First-principles data

At the transition-state theory on r2SCAN+rVV10 (no better than guessing on published processes) level, the initial uptake of MoCl5 after the inhibitor pyridine (100 Pa; a layer with a one-molecule gap in each cell wherever it stays) on bare Mo(110) vs. monoclinic ZrO2(-111) hydroxylated to 4.5 nm⁻² bridging OH (precursor at 10 Pa) (remark: this method missed its lab check on sticking probabilities; first steps on ideal surfaces, not a film's selectivity; this approach missed its lab check on selectivity; uptake on Mo(110) may be too high; uptake on ZrO2 may be too high) shows a decadic logarithm of the uptake rate ratio r(Mo(110))/r(ZrO2) at 250 °C of 0.0, a decadic logarithm of the uptake rate ratio r(Mo(110))/r(ZrO2) at 400 °C of 0.0 and a decadic logarithm of the uptake rate ratio r(Mo(110))/r(ZrO2) at 550 °C of 0.0.